DFT results

Formula & Space group & Case & Theory & Theoretical band gap [eV] & experimental value \\
\hline
NaZnSiO2(BO3) & I4 & - & HSE06 & 5.25 & - \\
ScSbSe$_{3}$ & C2/c & - & DD-RSH-CAM with spin-orbit coupling & 1.49 & - \\
Cs2Sc8Ge4N3 & I4/mmm & no spin & r²SCAN & 0.00 & - \\
ThGeS4 & I41/a & - & G0W0 with spin-orbit coupling & 1.83 & - \\
Hf$_{4}$AsN$_{4}$Te & P-1 & - & HSEsol & 1.61 & - \\
ZnGeN2 & P-4m2 & - & r²SCAN & 1.53 & ZnGeN2 (Pna21): band gap = 3.4 eV (photoluminescence) \\
Ti$_{6}$Pb$_{2}$O & P-3m1 & - & r²SCAN & 0.00 & - \\
Y$_{3}$NbO$_{7}$ & P1 & - & HSE06 & 4.63 & - \\